Calculated properties

## non-crystalline InGaZnO4 formed by cooling at 270 kelvin per picosecond, O atom (bonded to 1 In, 1 Ga and 2 Zn; 3.80 Å from the defect) at an O vacancy (charge 0; the missing O was bonded to 1 In, 1 Ga and 2 Zn; nearest metals Zn at 1.8 Å, Ga at 1.9 Å, In at 2.0 Å, Zn at 2.5 Å and Zn at 3.7 Å)
HSE06 on r²SCAN geometries results
remark: such values missed their lab check; a learned potential made the glass
¹⁷O C_Q: -2.44 MHz